Calculations on a C atom (bonded to 3 H and C; 1.9 Å above the adsorbate-free surface's top heavy atom) of intact adsorbed AlEt3 on HfO2(001) (monoclinic, clean surface) (surface coverage 0.95 nm⁻²) with HSE06 ΔSCF on r2SCAN+rVV10 geometries (remark: its lab check passed, but had no case like this; the surface is metastable, as it has a lower form; at best metastable, as a reacted form is lower) yield an E_B(C 1s) (adsorbate-free surface E_vac = 0, calibrated to one experimental line) of 290.35 eV.

Calculations on a C atom (bonded to 2 H, N and C; one of 3 alike) of intact adsorbed NEt3 on hydroxyl-covered monoclinic ZrO2(-111) with a bridging OH density of 4.5 × 10¹⁴ cm⁻² (surface coverage 0.75 nm⁻²) with PBEsol ΔSCF on r2SCAN+rVV10 geometries (remark: its lab check passed, but had no case like this) yield an E_B(C 1s) (adsorbate-free surface E_vac = 0, calibrated to one experimental line) of 290.37 eV.